Simulation summary

formula	case	method	remark	quadrupole coupling C_Q of ²H [MHz]	field-gradient asymmetry η
a-InGaZnO4 (cooling rate 270 K/ps)	H atom (of a hydroxyl; nearest O at 1.001 and 1.74 Å; its O has Ga at 1.88 Å (which has 4 O), In at 2.24 Å (6 O), Zn at 2.25 Å (5 O)) at interstitial H (charge +1; as a hydroxyl; nearest metals Ga at 2.3 Å, Ga at 2.7 Å, Zn at 2.7 Å, In at 2.8 Å and Zn at 3.0 Å)	r2SCAN meta-GGA	such values missed their lab check, which had only other elements; a learned potential made the glass	0.195	0.10